Compound; Symmetry; Method; Bulk modulus B [GPa]; observed
La4Ir3Ge; Pmm2; r2SCAN; 86; -
trigonal AlMoSbO6; P-31c; r2SCAN; 229; -
Heusler LaAu2In; Fm-3m; r2SCAN; 83; -
monoclinic RbRh5S8; C2/m; r2SCAN; 77; -
hexagonal Mn3Pt; P6_3/mmc; r2SCAN; 120; Mn3Pt (Pm-3m): bulk modulus = 111 GPa
Na2CoGeO4; Pc; r²SCAN+U; 77; -
triclinic C20H6F10N2; P-1; r²SCAN+rVV10; 16; -
Y4AlS3; Cmmm; r2SCAN; 79; -
LiNbO3-type magnesium metastannate; -; r2SCAN; 175; -
orthorhombic Pr3Co3Ga; Cmcm; r2SCAN; 67; -
cubic BaSr7; Fm-3m; r2SCAN; 12; -
rhombohedral CaMg2Ag4Zn; R-3m; r2SCAN; 51; -
orthorhombic YSc3; Imm2; r2SCAN; 51; -
triclinic CuNiSe2; P-1; r2SCAN; 64; -
monoclinic Sr3Cu4Zn2; C2/m; r2SCAN; 47; -
Ba2CaCu4O8; Cmmm; r2SCAN; 108; -
Nd2Mn3Cu9P7; P-6; r2SCAN; 116; -
NaCd4As3; R-3m; r2SCAN; 40; -
SrLa2Pd2; P4/mbm; r2SCAN; 50; -
Zr5Cu3; P4/mmm; r2SCAN; 116; -
tetragonal Ca6AgIn; I4/mmm; r2SCAN; 24; -
tetragonal La5Ga2Bi; I4/mcm; r2SCAN; 42; -
La2CrIr3P4; P-4m2; r2SCAN; 156; -
Y2VIr4Si3; P-4m2; r2SCAN; 189; -